DFT results

crystal  space group  theory  effective mass of electrons [m_0]
ordered AgI₀.₇₅Br₀.₂₅  I-42m  GGA-PBEsol  0.16